DFT results

HSE06 run on intermetallic BaLa2Pt [R3m] finished: lowest optical phonon at the zone centre (negative if imaginary) = 26.45 cm⁻¹
HSE06+D3(BJ) run on palladium tin selenide Pd5SnSe2 [I4/mmm] finished: lowest optical phonon at the zone centre (negative if imaginary) = 73.41 cm⁻¹
PBEsol run on intermetallic BaSrPdGa [R3m] finished: lowest optical phonon at the zone centre (negative if imaginary) = 54.50 cm⁻¹, resistivity from phonons at 300 K (in the basal plane) = 55.12 μΩ cm, resistivity from phonons at 300 K (along c) = 71.50 μΩ cm, electron-phonon coupling constant λ = 0.585, electrons' mean free path at 300 K = 3.710 nm
PET-MAD-S 1.6 (machine-learned potential) run on Be1 Cd3 S2 Te2 [P3m1], at 6 GPa finished: lowest optical phonon at the zone centre (negative if imaginary) = 11.25 cm⁻¹
HSE06 run on YAg2Zn2 [I4/mmm] finished: lowest optical phonon at the zone centre (negative if imaginary) = 89.08 cm⁻¹
r2SCAN run on palladium diantimonide [Pnnm] finished: lowest optical phonon at the zone centre (negative if imaginary) = 74.07 cm⁻¹
PET-OMat-S (machine-learned potential) run on ScZrRuPt [F-43m] finished: lowest optical phonon at the zone centre (negative if imaginary) = 100.4 cm⁻¹
optB88-vdW run on HfZrSnTe6 [P312] finished: lowest optical phonon at the zone centre (negative if imaginary) = 37.98 cm⁻¹
HSE06 run on thallium lithium cadmium oxide TlLiCd3O4 [Cm], on the lattice of CsLiCd3O4 finished: lowest optical phonon at the zone centre (negative if imaginary) = -39.60 cm⁻¹
r2SCAN run on Ca1 Ge1 O5 Zr1 [C2/c], +1.6% biaxial strain in the (001) plane finished: lowest optical phonon at the zone centre (negative if imaginary) = 15.90 cm⁻¹, mean electronic relative permittivity = 3.609, long-wavelength refractive index (mean over directions) = 1.900
r2SCAN run on Br2 Cl3 Cs2 I1 S1 [Fmm2] finished: lowest optical phonon at the zone centre (negative if imaginary) = 29.02 cm⁻¹, mean electronic relative permittivity = 3.959, long-wavelength refractive index (mean over directions) = 1.990
MACE-MPA-0 (machine-learned potential) run on cobalt hafnium tantalum silicide Co4HfTaSi4 [Cmmm] finished: lowest optical phonon at the zone centre (negative if imaginary) = 57.47 cm⁻¹
MACE-MPA-0 (machine-learned potential) run on calcium manganese nitride Ca2MnN2 [C2/m] finished: lowest optical phonon at the zone centre (negative if imaginary) = 128.9 cm⁻¹
PET-MAD-S 1.6 (machine-learned potential) run on V4WRu [Cmmm] finished: lowest optical phonon at the zone centre (negative if imaginary) = 151.9 cm⁻¹
GFN1-xTB (tight binding) run on ordered Sn0.25Si0.75 [P-3m1] finished: lowest optical phonon at the zone centre (negative if imaginary) = 40.68 cm⁻¹
HISS run on CoB [Pnma] finished: lowest optical phonon at the zone centre (negative if imaginary) = 198.6 cm⁻¹
PET-OMat-S+D3(BJ) (machine-learned potential) run on Ge1 Hg1 Li2 S2 Se2 [C2] finished: lowest optical phonon at the zone centre (negative if imaginary) = 42.32 cm⁻¹
PBEsol run on I1 Mg1 Sb1 Se2 [C2/m], +1.6% uniaxial strain along [100], other dimensions held finished: lowest optical phonon at the zone centre (negative if imaginary) = 39.60 cm⁻¹, mean electronic relative permittivity = 9.621, long-wavelength refractive index (mean over directions) = 3.102
r2SCAN run on CsMgAs [C2/m] finished: lowest optical phonon at the zone centre (negative if imaginary) = 43.44 cm⁻¹
PBEsol run on dicalcium cuprate [Immm], +2% biaxial strain in the (100) plane finished: lowest optical phonon at the zone centre (negative if imaginary) = 155.3 cm⁻¹
LDA run on Ag1 Bi1 O1 Se1 [P4/nmm] finished: lowest optical phonon at the zone centre (negative if imaginary) = 41.15 cm⁻¹
r2SCAN run on zincblende boron phosphide [F-43m], +3% shear strain between [001] and [110] finished: lowest optical phonon at the zone centre (negative if imaginary) = 802.0 cm⁻¹, mean lattice thermal conductivity at 300 K = 459.1 W/(m K), mean lattice thermal conductivity at 300 K with a single isotope of each element = 512.6 W/(m K) [expt.: unstrained BP (zincblende, F-43m): thermal conductivity 4.6 W/(cm K), or 460 W/(m K)]
PBEsol run on gallium aluminum phosphide GaAl5P6 [P-4m2] finished: lowest optical phonon at the zone centre (negative if imaginary) = 77.14 cm⁻¹, mean lattice thermal conductivity at 300 K = 41.79 W/(m K), lattice thermal conductivity across the c axis at 300 K = 47.66 W/(m K), lattice thermal conductivity along the c axis at 300 K = 30.04 W/(m K), mean lattice thermal conductivity at 300 K with a single isotope of each element = 42.26 W/(m K)
LDA run on copper aluminum gallium selenide Cu2AlGaSe4 [I-4] finished: lowest optical phonon at the zone centre (negative if imaginary) = 66.91 cm⁻¹
PBEsol run on intermetallic Mg3Sc4Cu [P4/mmm] finished: lowest optical phonon at the zone centre (negative if imaginary) = 70.08 cm⁻¹
r2SCAN run on ScGa3Al2N6 [P-4m2] finished: lowest optical phonon at the zone centre (negative if imaginary) = 103.3 cm⁻¹, mean lattice thermal conductivity at 300 K = 66.40 W/(m K), lattice thermal conductivity across the c axis at 300 K = 84.81 W/(m K), lattice thermal conductivity along the c axis at 300 K = 29.56 W/(m K), mean lattice thermal conductivity at 300 K with a single isotope of each element = 70.07 W/(m K)
SevenNet-0 (machine-learned potential) run on intermetallic Au2NiIn [I-4m2] finished: lowest optical phonon at the zone centre (negative if imaginary) = 64.62 cm⁻¹
PBEsol run on intermetallic Rh3PtGa2 [P2/m] finished: lowest optical phonon at the zone centre (negative if imaginary) = 64.61 cm⁻¹
PBEsol run on lanthanum rhodium platinum boride LaRh2PtB [P4/mmm] finished: lowest optical phonon at the zone centre (negative if imaginary) = 66.45 cm⁻¹, resistivity from phonons at 300 K (in the basal plane) = 15.34 μΩ cm, resistivity from phonons at 300 K (along c) = 25.27 μΩ cm, electron-phonon coupling constant λ = 0.135, electrons' mean free path at 300 K = 46.01 nm
PBEsol run on intermetallic Pt3Ag2Cu [P-3m1] finished: lowest optical phonon at the zone centre (negative if imaginary) = 34.63 cm⁻¹
r2SCAN run on calcium peroxide [C2/c], +1% uniaxial strain along [010] finished: lowest optical phonon at the zone centre (negative if imaginary) = 169.7 cm⁻¹, mean electronic relative permittivity = 3.198, long-wavelength refractive index (mean over directions) = 1.788 [expt.: unstrained CaO2 (tetragonal, I4/mmm): refractive index 1.895 (at 589 nm)]
PBEsol run on Ge1 Mg3 Se4 [I-42m], on the lattice of Mg3SnSe4 finished: lowest optical phonon at the zone centre (negative if imaginary) = 63.32 cm⁻¹, mean electronic relative permittivity = 6.143, long-wavelength refractive index (mean over directions) = 2.478, birefringence (extraordinary less ordinary index) = -0.071